Computed values

We ran ωB97X-D3(BJ) on the gas-phase reaction Ir(acac)(cod) + SiH2Cl2 = Ir(SiHCl2)(cod) + acacH (Hacac: acetylacetone (enol), acac: acetylacetonate, cod: 1,5-cyclooctadiene) (remark: an atom bridges the metal and another atom in the product) and found that its d(Ir–Si) of the new bond in the first product is 2.29 angstrom, its Mayer bond order between the newly bonded Ir and Si atoms in the first product is 0.94 and its Hirshfeld charge q(Ir) in the first product is 0.01 e.